rVV10 predicts that Na2ThBr6 (P-31m) has a C13 of 7.25 GPa, a C33 of 21.20 GPa, a C44 of 4.79 GPa and a Hill-averaged Poisson ratio of 0.296.
HSE06 predicts that EuRhSi (P4/nmm) (remark: doubtful: it relaxed to a cell whose proportions differ from the given one's by over 8%) has a C13 of 19.50 GPa, a C33 of 22.26 GPa, a C44 of 28.65 GPa, a largest local spin magnetic moment μ_spin of 7.051 μB, a Hill-averaged Poisson ratio of 0.155 and a polycrystalline longitudinal elastic wave velocity vl of 3.556 km/s.
HISS predicts that Mg5O2Te3 (I-4m2) has a C13 of 35.83 GPa, a C33 of 113.2 GPa, a C44 of 4.04 GPa and a Hill-averaged Poisson ratio of 0.387.
PBEsol gives K3ScNb2O8 (P-3m1) a C13 of 11.15 GPa, a C33 of 105.6 GPa, a C44 of 14.79 GPa, a Hill-averaged Poisson ratio of 0.256, a polycrystalline longitudinal elastic wave velocity vl of 4.920 km/s and an aggregate shear-wave velocity VS of 2.819 km/s.
HSE06 predicts that EuMn2Bi2 (P-3m1) (remark: not the ground state) has a C13 of 21.88 GPa, a C33 of 62.56 GPa, a C44 of 23.65 GPa, a largest local spin magnetic moment μ_spin of 7.071 μB, a Hill-averaged Poisson ratio of 0.253 and a polycrystalline longitudinal elastic wave velocity vl of 3.069 km/s.
rVV10 gives Mo2SSeTe2 (R3m) a C13 of 17.97 GPa, a C33 of 52.71 GPa, a C44 of 16.65 GPa and a Hill-averaged Poisson ratio of 0.239.
PBEsol predicts that Ga2BP3 (I-4m2) has a C13 of 69.52 GPa, a C33 of 190.9 GPa, a C44 of 81.38 GPa, a Hill-averaged Poisson ratio of 0.233, a Vickers hardness HV from an empirical formula of 10.30 GPa and a polycrystalline longitudinal elastic wave velocity vl of 7.026 km/s.
PBEsol gives Pd5Ni (P4/mmm) a C13 of 180.7 GPa, a C33 of 245.4 GPa, a C44 of 100.8 GPa, a largest local spin magnetic moment μ_spin of 0.915 μB, a Hill-averaged Poisson ratio of 0.352 and a polycrystalline longitudinal elastic wave velocity vl of 4.998 km/s.
PBEsol predicts that Mg2LaNbO6 (R3) has a C13 of 66.10 GPa, a C33 of 183.7 GPa, a C44 of 53.58 GPa, a Hill-averaged Poisson ratio of 0.288, a polycrystalline longitudinal elastic wave velocity vl of 6.235 km/s and an aggregate shear-wave velocity VS of 3.401 km/s.
PBEsol+D3(BJ) predicts that RbKCaH4 (I4mm) has a C13 of 9.06 GPa, a C33 of 45.86 GPa, a C44 of 11.14 GPa, a Hill-averaged Poisson ratio of 0.223, a polycrystalline longitudinal elastic wave velocity vl of 4.429 km/s and an aggregate shear-wave velocity VS of 2.645 km/s.
PBEsol predicts that ScSi2NbO8 (I-4m2) has a C13 of 150.7 GPa, a C33 of 474.9 GPa, a C44 of 105.4 GPa, a Hill-averaged Poisson ratio of 0.296, a polycrystalline longitudinal elastic wave velocity vl of 9.203 km/s and an aggregate shear-wave velocity VS of 4.957 km/s.
PBEsol gives InGa2Al2As5 (I-4m2) a C13 of 50.36 GPa, a C33 of 101.4 GPa, a C44 of 47.87 GPa, a Hill-averaged Poisson ratio of 0.265, a Vickers hardness HV from an empirical formula of 5.652 GPa and a polycrystalline longitudinal elastic wave velocity vl of 4.958 km/s.
GAM predicts that Rb3HCl2 (P-3m1) has a C13 of 10.66 GPa, a C33 of 23.34 GPa, a C44 of 10.84 GPa, a Hill-averaged Poisson ratio of 0.269, a polycrystalline longitudinal elastic wave velocity vl of 3.068 km/s and an aggregate shear-wave velocity VS of 1.725 km/s.
HSE12s predicts that Ti2CuPb (P4/mmm) has a C13 of 95.96 GPa, a C33 of 170.3 GPa, a C44 of 87.22 GPa, a Hill-averaged Poisson ratio of 0.286, a polycrystalline longitudinal elastic wave velocity vl of 4.601 km/s and an aggregate shear-wave velocity VS of 2.517 km/s.
PBEsol gives MgIn2SiO6 (R3) a C13 of 75.25 GPa, a C33 of 221.3 GPa, a C44 of 82.59 GPa, a Hill-averaged Poisson ratio of 0.260, a polycrystalline longitudinal elastic wave velocity vl of 6.792 km/s and an aggregate shear-wave velocity VS of 3.870 km/s.
PBEsol predicts that ScZn3AlO6 (R3m) has a C13 of 116.5 GPa, a C33 of 287.0 GPa, a C44 of 45.97 GPa, a Hill-averaged Poisson ratio of 0.348, a polycrystalline longitudinal elastic wave velocity vl of 7.046 km/s and an aggregate shear-wave velocity VS of 3.405 km/s.
PBEsol gives ZrWCoSi2 (I-4m2) a C13 of 155.7 GPa, a C33 of 300.6 GPa, a C44 of 48.25 GPa, a largest local spin magnetic moment μ_spin of 0.875 μB, a Hill-averaged Poisson ratio of 0.374 and a polycrystalline longitudinal elastic wave velocity vl of 5.500 km/s.
PBEsol predicts that Be3ZnS3Se (P3m1) has a C13 of 40.89 GPa, a C33 of 196.2 GPa, a C44 of 42.61 GPa, a Hill-averaged Poisson ratio of 0.254, a polycrystalline longitudinal elastic wave velocity vl of 6.679 km/s and an aggregate shear-wave velocity VS of 3.837 km/s.
PBEsol gives LiZnPO4 (I-4) a C13 of 59.47 GPa, a C33 of 93.52 GPa, a C44 of 40.52 GPa, a Hill-averaged Poisson ratio of 0.315, a polycrystalline longitudinal elastic wave velocity vl of 5.565 km/s and an aggregate shear-wave velocity VS of 2.893 km/s.
PBEsol predicts that V2GaC (R3m) has a C13 of 116.2 GPa, a C33 of 343.0 GPa, a C44 of 147.1 GPa, a direction-averaged Drude plasma frequency of 3.980 eV, an intraband plasma frequency ωp (E ∥ ab) of 4.646 eV and an intraband plasma energy for polarisation parallel to the c axis of 2.088 eV.
PBEsol gives VRuSi (I4mm) a C13 of 194.1 GPa, a C33 of 313.4 GPa, a C44 of 125.0 GPa, a direction-averaged Drude plasma frequency of 4.382 eV, an intraband plasma frequency ωp (E ∥ ab) of 4.183 eV and an intraband plasma energy for polarisation parallel to the c axis of 4.755 eV.
PBEsol gives CaInGaTe4 (I-4) a C13 of 19.79 GPa, a C33 of 20.10 GPa, a C44 of 11.99 GPa, a Hill-averaged Poisson ratio of 0.304, a polycrystalline longitudinal elastic wave velocity vl of 2.631 km/s and an aggregate shear-wave velocity VS of 1.396 km/s.
HSE06 gives ZrIn2Ga (I4/mmm) a C13 of 43.09 GPa, a C33 of 172.9 GPa, a C44 of 67.17 GPa, a Hill-averaged Poisson ratio of 0.217, a polycrystalline longitudinal elastic wave velocity vl of 4.777 km/s and an aggregate shear-wave velocity VS of 2.871 km/s.
PBEsol gives PdSnSe2 (R-3m) a C13 of 71.28 GPa, a C33 of 100.2 GPa, a C44 of 50.16 GPa, a direction-averaged Drude plasma frequency of 6.452 eV, an intraband plasma frequency ωp (E ∥ ab) of 6.375 eV and an intraband plasma energy for polarisation parallel to the c axis of 6.601 eV.